Calculated properties

1. MgScRhPt [#216]: PBEsol lowest q = 0 optical phonon frequency ν_opt (minus sign if imaginary) 135.0 cm^-1
2. Mg6Ir2Rh [#164]: vdW-DF2 (remark: doubtful: it includes the strain energy of another functional's geometry) formation energy per atom -0.5 eV/atom
3. BaIr2Sn2 [#70], (010) surface plane, 5.8 Å film: r2SCAN+D3(BJ) DOS within ~0.2 eV of E_F 0.609 states/eV per atom
4. Ba2SrAu [#123], calcium on the barium site, 1 in 16: AM05 DOS within ~0.4 eV of E_F 1.052 states/eV per atom